Simulation summary

| formula | space group | system | method | remark | result |
|---|---|---|---|---|---|
| InAlAsSb | #59 | - | WC | - | DOS near EF (about ±0.2 eV) 0.357 states/eV per atom |
| L12 VPd₃ | - | - | WC | not the ground state | DOS near EF (about ±0.2 eV) 1.201 states/eV per atom; Fermi-surface average of vF 2.189 10⁵ m/s; spin polarization ratio near the Fermi energy 88.19 %; maximum local spin moment 1.306 μB |
| Pt2IrCu3 | P4/mmm | - | r2SCAN+D3(BJ) | - | DOS near EF (about ±0.2 eV) 1.132 states/eV per atom |
| Ag₃Al₅ | #10 | - | MS-PBEl | - | DOS near EF (about ±0.2 eV) 0.306 states/eV per atom |
| Ta₄WTi | #123 | - | WC | - | DOS near EF (about ±0.2 eV) 1.463 states/eV per atom |
| NbO-type tungsten mononitride | - | -1% equibiaxial strain in (001) | hybrid DFT (HSE06) | - | DOS near EF (about ±0.2 eV) 0.201 states/eV per atom; strain energy Es 7.288 meV per atom; average of the two in-plane principal stresses (tension taken as positive) -10.44 GPa |
| ordered ZnSe₀.₅Te₀.₅ | #59 | - | WC | - | DOS near EF (about ±0.2 eV) 0.332 states/eV per atom |
| TiTaW₂Mo₄ | #166 | - | WC | - | DOS near EF (about ±0.2 eV) 0.597 states/eV per atom |
| SrLaZnIn | #216 | - | DFT (r2SCAN) | - | DOS near EF (about ±0.2 eV) 0.566 states/eV per atom; Fermi-surface average of vF 3.769 10⁵ m/s; direction-averaged Drude plasma frequency 2.653 eV; orientation-averaged ρλ product 33.47 10⁻¹⁶ Ω m² |
| YFe₂Ga₂C | #123 | - | SOGGA | - | DOS near EF (about ±0.2 eV) 0.623 states/eV per atom |
| Ta₂CrIr | #123 | at p = 16 GPa | DFT (PBEsol) | - | DOS near EF (about ±0.2 eV) 0.608 states/eV per atom; Fermi-surface average of vF 4.148 10⁵ m/s |
| InB4P3As2 | R3m | at 1.5 GPa | TASK | - | DOS near EF (about ±0.2 eV) 0.136 states/eV per atom |
| VNb2 | P-3m1 | - | DFT (PBEsol) | - | DOS near EF (about ±0.2 eV) 1.589 states/eV per atom; direction-averaged Drude plasma frequency 6.754 eV; Drude plasma frequency for light polarized in the basal plane 6.626 eV; unscreened plasma frequency along c 7.003 eV; orientation-averaged ρλ product 4.829 10⁻¹⁶ Ω m²; basal-plane ρλ 4.902 10⁻¹⁶ Ω m² |
| Cd2Ni3Si | R-3m | - | r2SCAN+rVV10 | - | DOS near EF (about ±0.2 eV) 0.382 states/eV per atom |
| ordered Ti₀.₅Hf₀.₅ | #51 | - | DFT (PBEsol) | - | DOS near EF (about ±0.2 eV) 1.095 states/eV per atom; Fermi-surface average of vF 2.654 10⁵ m/s; direction-averaged Drude plasma frequency 3.874 eV; orientation-averaged ρλ product 12.58 10⁻¹⁶ Ω m² |
| orthorhombic ruthenium diboride | - | -1% equibiaxial strain in (100) | hybrid DFT (HSE06) | - | DOS near EF (about ±0.2 eV) 0.125 states/eV per atom; strain energy Es 3.811 meV per atom; average of the two in-plane principal stresses (tension taken as positive) -6.861 GPa |